{"compound": "CsRbCd₂SbAs", "space_group": "Imm2, #44", "method": "HSE06", "mean atomic volume [Å3/atom]": 33.9}
{"compound": "TeP₂O₆ClF", "space_group": "P3, #143", "method": "r2SCAN+D3(BJ)", "E_f [eV per atom]": -1.91}